Q: What does PBEsol give for Lu substituting for Cr in C11b Cr2Al (I4/mmm) (1 in 18)?
A: The substitutional energy is 2.5 eV.